| Formula | Case | Theory | Remark | Electronic reaction energy [eV] | Reaction free energy with each gas at 1 bar (200 °C) [eV] | Reaction free energy with each gas at 1 bar (300 °C) [eV] | Reaction free energy with each gas at 1 bar (400 °C) [eV] |
|---|---|---|---|---|---|---|---|
| reaction Mo((CH3)3CN)2(N(CH3)2)2(g) + 5 chd(g) → Mo(s) + 5 cyclo[CH2CH2CH2CH2CHCH](g) + 2 CH3C(CH2)CH3(g) + 4 HCN(g) | chd: 1,3-cyclohexadiene | rev-vdW-DF2 | this method missed its lab check, putting depositions too far uphill | 2.30 | -1.54 | -2.27 | -3.00 |